Computed values

Calculations on Y3SbO7 (Cmcm) with a symmetry test for piezoelectricity yield a max. harvester FoM e31,f²/ε of 0.0 GPa, a hydrostatic piezoelectric charge coefficient of 0.0 pC/N, a largest shear piezoelectric strain constant of 0.0 pC/N and a max. thickness-shear k² of 0.0 %.
With r2SCAN meta-GGA, we obtain for ScTi2W (Fm-3m) a bulk modulus K of 126 GPa.
With r2SCAN meta-GGA, we obtain for SrZrSe3(101) surface (Pnma) a VBM depth below vacuum of 5.6 eV.
Calculations on BaGeWO6 (P312) with HSE06 hybrid DFT yield a computed Eg^dir of 3.78 eV and a computed band gap including spin-orbit coupling of 3.75 eV.
With r2SCAN meta-GGA, we obtain for BiScSe (Pnma) a volume per atom of 26 A^3/atom.
Calculations on defect chalcopyrite ZnGa2Se4 with HSE06 hybrid DFT yield a net spin moment of 0.0 μB per atom.
Calculations on TlP (F-43m) with r2SCAN meta-GGA yield a density ρ of 7.07 g/cm³, an energy relative to competing phases of 197 meV per atom, a cohesive energy (E_coh) of 2.59 eV atom⁻¹ and a density of states at the Fermi energy of 0.01 per eV per atom.
Calculations on AgInTeS (I2_12_12_1) with TASK yield a computed TASK lowest direct band gap minus fundamental band gap of 0.00 eV.